At the r2SCAN+SOC level, a (100)-oriented Ba2MgAs2 surface (space group Cmc21) (9.1 Å film) (remark: doubtful: it includes the strain energy of another functional's geometry) shows a surface formation energy of 0.81 J/m^2.
According to r2SCAN, the (001) surface of WInO4 (space group P21/c) (8.0 Å film) has a calculated band-gap energy of 0.00 eV.
According to SG4, a (001) film of AlSn4 (about 13 Å thick, with Pb for the outermost Sn) has a density of states N(E) averaged over approximately E_F ± 0.2 eV of 0.451 states/eV per atom.
At the GAM level, the (11-20) surface of CdSnS2 (space group P63mc) (9.9 Å film) shows an ionisation energy of 5.23 eV.
At the r2SCAN level, a neutral Co-on-Fe antisite in FeCo2Ga (space group P4/mmm) (32-atom cell) shows a density of states N(E) averaged over approximately E_F ± 0.4 eV of 0.511 states/eV per atom, a spin polarisation of the electronic states near the Fermi level of -26.89 %, a net spin magnetic moment per cell of 41.47 μ_B and a largest local magnetic moment (spin contribution) of 3.015 μ_B.
At the HSE06 level, a (110)-oriented Fe3Co2 surface (space group P4/mmm) (5.9 Å film) shows a magnetic moment of 2.59 μB per atom.
At the r2SCAN+D3(BJ) level, a neutral La vacancy (site 2 of 3) in La3LuO6 (space group Pm) (30-atom cell) (remark: doubtful) shows a net spin magnetic moment per cell of 3 μ_B.
According to SevenNet-l3i5+D3(BJ) (machine-learned potential), neutral sulfur on the selenium site in Rb4SSe (space group P4/mmm) (48-atom cell, from the pure elements) has an E_form of -0.09 eV.